{"compound": "amorphous Ga-Zn oxide (Ga:Zn = 5:1)", "system": "Ga atom (bonded to 4 O; 3.96 Å from the defect) at interstitial H (charge -1; as a hydroxyl; nearest metals Ga at 2.4 Å, Ga at 2.6 Å, Zn at 2.6 Å, Ga at 2.7 Å and Zn at 2.9 Å)", "method": "HSE06 on r2SCAN geometries", "remark": "such values missed their lab check; a learned potential made the glass; metals trap two of the electrons; includes a lasting rearrangement of the glass", "C_Q (e²qQ/h) of ⁷¹Ga [MHz]": 11.0}
{"compound": "amorphous In-Ga mixed oxide with a molar In-to-Ga ratio of 1:2", "system": "Ga atom (bonded to 4 O; 3.33 Å from the defect) at interstitial H (charge +1; as a hydroxyl; nearest metals Ga at 2.5 Å, Ga at 2.7 Å, Ga at 2.7 Å, In at 2.7 Å and Ga at 3.3 Å)", "method": "r2SCAN meta-GGA", "remark": "such values missed their lab check; a learned potential made the glass; the sign means little, as η is near 1", "C_Q (e²qQ/h) of ⁷¹Ga [MHz]": 11.1, "ηQ": 0.92}
{"compound": "Ga2O3 with an amorphous structure", "system": "Ga atom (neighbours O at 1.91, 1.91, 1.92 and 1.99 Å; H at 1.64 Å; nearest metal Ga at 2.75 Å; 1.64 Å from the defect) at an O vacancy with one H 2.6 Å away (charge -1; as H on metal; the missing O was bonded to 4 Ga; the metals nearest to the vacant site are Ga at 1.5 Å, Ga at 1.8 Å, Ga at 2.3 Å, Ga at 2.3 Å and Ga at 3.3 Å)", "method": "LAK on r2SCAN geometries", "remark": "such values missed their lab check; a learned potential made the glass; metals trap two of the electrons", "C_Q (e²qQ/h) of ⁷¹Ga [MHz]": 11.4, "ηQ": 0.53}
{"compound": "amorphous In-Ga-Zn oxide (In:Ga:Zn = 2:3:1)", "system": "Ga atom (bonded to 5 O; 3.40 Å from the defect) at an O vacancy (charge +2; the missing O was bonded to 2 In, 1 Ga and 1 Zn; nearest metals In at 2.3 Å, Zn at 2.3 Å, In at 2.9 Å, Ga at 2.9 Å and Ga at 3.4 Å)", "method": "HSE06 on r2SCAN geometries", "remark": "such values missed their lab check; a learned potential made the glass", "C_Q (e²qQ/h) of ⁷¹Ga [MHz]": -12.8}
{"compound": "amorphous Ga-Zn mixed oxide with a molar Ga-to-Zn ratio of 2:1", "system": "Ga atom (bonded to 5 O at 1.91 to 1.97 Å), defect-free quenched configuration #4", "method": "r2SCAN with semicore states", "remark": "such values missed their lab check; a learned potential made the glass; the sign means little, as η is near 1", "C_Q (e²qQ/h) of ⁷¹Ga [MHz]": -13.7}
{"compound": "amorphous In-Ga mixed oxide with a molar In-to-Ga ratio of 1:5", "system": "Ga atom (with a share of the trapped electrons; neighbours O at 1.90, 1.90 and 1.91 Å; nearest metal In at 2.65 Å; 1.7 Å from the defect) at an O vacancy holding one H (charge -1; as H on metal; the missing O was bonded to 1 In and 2 Ga; nearest metals Ga at 1.7 Å, In at 1.8 Å, Ga at 2.2 Å, Ga at 3.2 Å and Ga at 3.3 Å)", "method": "HSE06 on r2SCAN geometries", "remark": "such values missed their lab check; a learned potential made the glass; metals trap two of the electrons, and in HSE06 such forms are almost never as stable as charge +1; the sign means little, as η is near 1", "C_Q (e²qQ/h) of ⁷¹Ga [MHz]": -16.7, "ηQ": 0.91}
{"compound": "amorphous Ga-Zn oxide (Ga:Zn = 1:1)", "system": "Ga atom (bonded to 4 O; 3.97 Å from the defect) at interstitial H (charge -1; as a hydroxyl; nearest metals Zn at 2.3 Å, Zn at 2.5 Å, Zn at 2.6 Å, Zn at 2.6 Å and Ga at 2.8 Å)", "method": "HSE06 on r2SCAN geometries", "remark": "such values missed their lab check; a learned potential made the glass; metals trap two of the electrons", "C_Q (e²qQ/h) of ⁷¹Ga [MHz]": -8.6}
{"compound": "amorphous In-Ga-Zn oxide (In:Ga:Zn = 3:2:1)", "system": "Ga atom (bonded to 4 O; 3.90 Å from the defect) at an O vacancy holding two H (charge 0; as two H on metals; the missing O was bonded to 1 In, 1 Ga and 1 Zn; nearest metals Ga at 1.8 Å, Zn at 1.9 Å, In at 2.2 Å, Ga at 3.2 Å and Ga at 3.5 Å)", "method": "r2SCAN meta-GGA", "remark": "such values missed their lab check; a learned potential made the glass", "C_Q (e²qQ/h) of ⁷¹Ga [MHz]": 21.7, "ηQ": 0.67}
{"compound": "low-density amorphous InGaZnO4 (5.53 g/cm³)", "system": "Ga atom (bonded to 5 O; 3.94 Å from the defect) at an O vacancy with one H 2.2 Å away (charge -1; as H on metal; the missing O was bonded to 2 In and 1 Ga; the metals nearest to the vacant site are In at 1.4 Å, In at 1.9 Å, Ga at 2.9 Å, Zn at 3.0 Å and Ga at 3.1 Å)", "method": "r2SCAN meta-GGA", "remark": "such values missed their lab check; a learned potential made the glass; it may ionize in a larger cell; metals trap two of the electrons, and in HSE06 such forms are almost never as stable as charge +1; the sign means little, as η is near 1", "C_Q (e²qQ/h) of ⁷¹Ga [MHz]": -20.9, "ηQ": 0.96}
{"compound": "amorphous In-Ga-Zn-O (In:Ga:Zn = 1:3:6)", "system": "Ga atom (bonded to 4 O; 3.65 Å from the defect) at interstitial H (charge -1; as a hydroxyl; nearest metals Zn at 2.5 Å, Ga at 2.5 Å, Zn at 2.5 Å, Ga at 2.7 Å and Zn at 3.0 Å)", "method": "LAK on r2SCAN geometries", "remark": "such values missed their lab check; a learned potential made the glass; metals trap two of the electrons, and in HSE06 such forms are almost never as stable as charge +1; includes a lasting rearrangement of the glass", "C_Q (e²qQ/h) of ⁷¹Ga [MHz]": -10.8}
{"compound": "amorphous In-Ga-Zn oxide (In:Ga:Zn = 3:1:1)", "system": "Ga atom (bonded to 4 O; 2.91 Å from the defect) at an O vacancy holding one H (charge -1; as H on metal; the missing O was bonded to 2 In and 1 Ga; nearest metals In at 2.0 Å, Ga at 2.2 Å, In at 2.3 Å, In at 3.4 Å and Ga at 3.6 Å)", "method": "HSE06 on r2SCAN geometries", "remark": "such values missed their lab check; a learned potential made the glass; metals trap two of the electrons, and in HSE06 such forms are almost never as stable as charge +1", "C_Q (e²qQ/h) of ⁷¹Ga [MHz]": -14.8}
{"compound": "amorphous In-Ga oxide (In:Ga = 3:1)", "system": "Ga atom (bonded to 4 O at 1.83 to 1.89 Å), defect-free, quenched sample 8", "method": "r2SCAN with semicore states", "remark": "such values missed their lab check; a learned potential made the glass", "C_Q (e²qQ/h) of ⁷¹Ga [MHz]": 27.1}
{"compound": "amorphous In-Ga-Zn-O (In:Ga:Zn = 1:2:1)", "system": "Ga atom (bonded to 5 O at 1.88 to 2.01 Å), defect-free quenched configuration #5", "method": "r2SCAN with semicore states", "remark": "such values missed their lab check; a learned potential made the glass", "C_Q (e²qQ/h) of ⁷¹Ga [MHz]": 21.8}
{"compound": "amorphous In-Ga-Zn oxide (In:Ga:Zn = 2:1:2)", "system": "Ga atom (neighbours O at 1.81, 1.82 and 1.93 Å; H at 1.60 Å; nearest metal Ga at 3.05 Å; 1.6 Å from the defect) at an O vacancy holding one H (charge +1; as H on metal; the missing O was bonded to 1 In, 1 Ga and 1 Zn; nearest metals Ga at 1.7 Å, In at 2.3 Å, Zn at 2.4 Å, In at 3.3 Å and Zn at 3.3 Å)", "method": "LAK on r2SCAN geometries", "remark": "such values missed their lab check; a learned potential made the glass", "C_Q (e²qQ/h) of ⁷¹Ga [MHz]": 23.7, "ηQ": 0.48}
{"compound": "amorphous In-Ga-Zn-O (In:Ga:Zn = 1:4:1)", "system": "Ga atom (bonded to 4 O at 1.80 to 1.92 Å), defect-free quenched configuration #4", "method": "r2SCAN with semicore states", "remark": "such values missed their lab check; a learned potential made the glass", "C_Q (e²qQ/h) of ⁷¹Ga [MHz]": -21.3}
{"compound": "amorphous Ga-Zn oxide (Ga:Zn = 1:5)", "system": "Ga atom (bonded to 4 O; 3.45 Å from the defect) at interstitial H (charge -1; as a hydroxyl; nearest metals Zn at 2.2 Å, Zn at 2.3 Å, Zn at 2.3 Å, Zn at 2.4 Å and Zn at 2.5 Å)", "method": "r2SCAN meta-GGA", "remark": "such values missed their lab check; a learned potential made the glass; it may ionize in a larger cell; metals trap two of the electrons, and in HSE06 such forms are almost never as stable as charge +1", "C_Q (e²qQ/h) of ⁷¹Ga [MHz]": -18.0, "ηQ": 0.86}